First-principles data

According to rev-vdW-DF2, an out-of-plane pair of neighboring Cl_S substitutions in unsupported monolayer 2H-WS$_{2}$ (remark: not checked against measurements) has a formation energy when neutral (from Cl2 gas and α-S) of 2.57 eV. According to rev-vdW-DF2, P_Se in freestanding 1L WSe$_{2}$ (2H phase, biaxial strain ε = −2%) (remark: depends on the cell's size; a carrier spreads over the cell; not checked against measurements) has a formation energy when neutral (from black P and solid Se) of 1.30 eV. According to rev-vdW-DF2, N adatom on free-standing monolayer MoSi$_{2}$N$_{4}$ (remark: not checked against measurements) has a formation energy when neutral (from N2 gas) of 4.70 eV. According to r²SCAN+rVV10, NO on P's site in free-standing monolayer phosphorene (remark: not checked against measurements) has a formation energy when neutral (from N2 gas, O2 gas and black P) of -1.97 eV and a formation energy when neutral (with P from the monolayer itself and the rest from the elements) of -1.88 eV. According to HSE06, an adatom of Cr on free-standing monolayer 1T-SnS2 (remark: the adatom has sunk in, nearly as a split interstitial; a hybrid suits the metal reservoir poorly; not checked against measurements) has a formation energy when neutral (from bcc Cr) of 0.20 eV. According to rev-vdW-DF2, the Al adatom at the Se surface of suspended single-layer Janus 2H-MoSSe (remark: depends on the cell's size; not checked against measurements) has a formation energy when neutral (from fcc Al) of 2.09 eV. At the rev-vdW-DF2 level, Pb substitutional at the Sn site of freestanding single-layer 1T-SnSe$_{2}$ (remark: not checked against measurements) shows a formation energy when neutral (from fcc Pb and α-Sn) of 1.04 eV. At the rev-vdW-DF2 level, a vacancy of In beside an adatom of H in free-standing monolayer InSe (remark: not checked against measurements) shows a formation energy when neutral (from H2 gas and solid In) of 1.80 eV. At the r²SCAN+rVV10 level, Hf substitutional at the Pt site of freestanding single-layer 1T-PtSe$_{2}$ (remark: not checked against measurements) shows a formation energy when neutral (from hcp Hf and fcc Pt) of -2.81 eV. According to r²SCAN+rVV10, Nb on Mo's site beside O on Se's site in free-standing monolayer 2H-MoSe2 (remark: a lower bound, as the guest's own compounds aren't counted; not checked against measurements) has a formation energy when neutral (Mo-rich, with Nb from bcc Nb and O from O2 gas) of -3.38 eV and a formation energy when neutral (Se-rich, with Nb from bcc Nb and O from O2 gas) of -4.41 eV. According to r²SCAN+rVV10, substitutional Ag on the Pd site in a freestanding pentagonal PdS$_{2}$ monolayer (remark: a lower bound, as the guest's own compounds aren't counted; not checked against measurements) has a formation energy when neutral (S-rich, with Ag from fcc Ag) of 0.72 eV and a formation energy when neutral (Pd-rich, with Ag from fcc Ag) of 1.37 eV. According to HSE06, an adatom of As on free-standing monolayer 2H-MoS2 (remark: the same atoms are lower as another defect; not checked against measurements) has a formation energy when neutral (from solid As) of 2.66 eV. At the rev-vdW-DF2 level, CH_Se in free-standing monolayer 1T-ZrSe$_{2}$ (remark: depends on the cell's size; a lower bound, as the guest's own compounds aren't counted; not checked against measurements) shows a formation energy when neutral (Zr-rich, with C from graphite and H from H2 gas) of 0.69 eV and a formation energy when neutral (Se-rich, with C from graphite and H from H2 gas) of 2.64 eV. According to rev-vdW-DF2, Mn_Mo + H adatom pair in a suspended 2H-MoTe$_{2}$ monolayer (remark: the same atoms are lower as another defect; its spin or shape changed in this method; a lower bound, as the guest's own compounds aren't counted; not checked against measurements) has a formation energy when neutral (Mo-rich, with Mn from α-Mn and H from H2 gas) of 2.02 eV and a formation energy when neutral (Te-rich, with Mn from α-Mn and H from H2 gas) of 1.49 eV. At the r²SCAN+rVV10 level, free-standing hexagonal BN monolayer with one N atom replaced by Pb (remark: depends on the cell's size; a lower bound, as the guest's own compounds aren't counted; not checked against measurements) shows a formation energy when neutral (B-rich, with Pb from fcc Pb) of 6.19 eV and a formation energy when neutral (N-rich, with Pb from fcc Pb) of 8.87 eV. At the r²SCAN+rVV10 level, interstitial H inside the layer in free-standing monolayer 1T-PtS2 (remark: the same atoms are lower as another defect; not checked against measurements) shows a formation energy when neutral (from H2 gas) of 2.89 eV. At the r²SCAN+rVV10 level, OH on Se's site in free-standing monolayer GeSe (puckered) (remark: not checked against measurements) shows a formation energy when neutral (from O2 gas, H2 gas and solid Se) of -0.85 eV.